First-principles data

Si5C3Ge2 (space group I-4m2), at 4.5 GPa
functional: GGA-PBE
remark: doubtful: the k-mesh, or the interpolation on it, may be too coarse
DOS within ~0.2 eV of E_F: 0.163 states/eV per atom

SnGe (tin germanide) (space group Pmna, #53), +1% biaxial strain in the (001) plane
functional: GGA-PBEsol
DOS within ~0.2 eV of E_F: 0.111 states/eV per atom
E_strain: 1.325 meV per atom
mean in-plane stress (negative in compression): 0.777 GPa

intermetallic Ag3In2Sn (space group P4/mmm, #123), +2.25% uniaxial strain along [100]
functional: LDA
DOS within ~0.2 eV of E_F: 0.361 states/eV per atom
σ_uniaxial (tensile > 0): 0.701 GPa

CdSbSnBr (space group Pmmn, #59), +1.5% uniaxial strain along [010]
functional: PBEsol+SOC
DOS within ~0.2 eV of E_F: 0.284 states/eV per atom

CoPt3GeSi3 (space group Pm, #6), +1.5% uniaxial strain along [100]
functional: LDA
DOS within ~0.2 eV of E_F: 0.303 states/eV per atom

MgAlCH (space group P4/mmm), +1.5% uniaxial strain along [110], other dimensions held
functional: RPBE
DOS within ~0.2 eV of E_F: 0.114 states/eV per atom
E_strain: 1.404 meV per atom
σ_uniaxial (tensile > 0): 2.861 GPa

intermetallic PtCu5 (space group P-3m1, #164)
functional: GGA-PBE
DOS within ~0.2 eV of E_F: 0.330 states/eV per atom

WReO6 (tungsten rhenium oxide), freestanding sheet, +1% biaxial strain in its plane
functional: GGA-PBEsol
DOS within ~0.2 eV of E_F: 0.246 states/eV per atom
E_strain: 3.405 meV per atom
average in-plane stress σ_2D (+ tensile, − compressive): 3.321 N/m

Hf2NbCN2 (space group Imm2)
functional: GGA-PBE
DOS within ~0.2 eV of E_F: 0.320 states/eV per atom
orientationally averaged unscreened plasma frequency: 6.453 eV
product of resistivity and electron mean free path, averaged over directions: 9.409 10⁻¹⁶ Ω m²

intermetallic RuCo2 (space group P-3m1, #164)
functional: GGA-PBE
remark: not the ground state
DOS within ~0.2 eV of E_F: 1.392 states/eV per atom
average Fermi velocity: 3.335 10⁵ m/s
electron spin polarization in an energy window around E_F: -25.57 %
highest spin moment of any atom: 1.518 μB

intermetallic MnNiAl2 (space group P4/mmm, #123)
functional: LDA
DOS within ~0.2 eV of E_F: 0.444 states/eV per atom
average Fermi velocity: 4.404 10⁵ m/s
electron spin polarization in an energy window around E_F: -23.58 %
highest spin moment of any atom: 2.234 μB

Ga6BSi2 (space group P-62m, #189)
functional: revPBE
remark: doubtful
DOS within ~0.2 eV of E_F: 0.353 states/eV per atom

ZrWMo2N4 (zirconium tungsten molybdenum nitride) (space group P-3m1, #164), -1.5% biaxial strain in the (11-20) plane
functional: GGA-PBEsol
remark: doubtful: the k-mesh, or the interpolation on it, may be too coarse
DOS within ~0.2 eV of E_F: 0.394 states/eV per atom

Na2Mg5Sn3 (space group I4/mmm), +2.25% biaxial strain in the (001) plane, other dimensions held
functional: TPSS
DOS within ~0.2 eV of E_F: 0.312 states/eV per atom

Mn2Fe4CdGe (manganese iron cadmium germanide) (space group R-3m, #166)
functional: GGA-PBEsol
DOS within ~0.2 eV of E_F: 1.439 states/eV per atom
electron spin polarization in an energy window around E_F: -2.62 %
highest spin moment of any atom: 1.946 μB

Hf2V2CN3 (space group C2/m, #12), +3% biaxial strain in the (100) plane
functional: RPBE
DOS within ~0.2 eV of E_F: 0.590 states/eV per atom

CrTaS2Se2 (space group P3m1, #156), +0.75% biaxial strain in the (0001) plane
functional: rev-vdW-DF2
DOS within ~0.2 eV of E_F: 0.543 states/eV per atom
E_strain: 1.403 meV per atom
mean in-plane stress (negative in compression): 1.602 GPa

GeCSi6 (space group R3, #146)
functional: LAK
DOS within ~0.2 eV of E_F: 0.078 states/eV per atom

intermetallic Ag2Cd (space group I4/mmm, #139), +1.5% biaxial strain in the (001) plane
functional: GGA-PBE
DOS within ~0.2 eV of E_F: 0.285 states/eV per atom

WGeSi (space group I4mm)
functional: r2SCAN+rVV10
DOS within ~0.2 eV of E_F: 0.117 states/eV per atom

Fe2O3 (iron(III) oxide) (space group R-3c, #167)
functional: WC
DOS within ~0.2 eV of E_F: 0.772 states/eV per atom
electron spin polarization in an energy window around E_F: -99.52 %
highest spin moment of any atom: 0.895 μB
experiment: Fe2O3 (α, corundum, R-3c): ordered moment 5 μB (for Fe)

MgY2GeS6 (space group P-6m2, #187), at 4 GPa
functional: r²SCAN
DOS within ~0.2 eV of E_F: 0.324 states/eV per atom

MnNi2SnS6 (manganese nickel tin sulfide) (space group Cm, #8), +3% biaxial strain in the (001) plane
functional: rev-vdW-DF2
DOS within ~0.2 eV of E_F: 0.537 states/eV per atom
E_strain: 15.32 meV per atom
mean in-plane stress (negative in compression): 4.712 GPa

TiN (titanium mononitride) (space group Fm-3m, #225), on the lattice of ScN
functional: rSCAN
DOS within ~0.2 eV of E_F: 0.529 states/eV per atom
average Fermi velocity: 5.932 10⁵ m/s
highest spin moment of any atom: 0.000 μB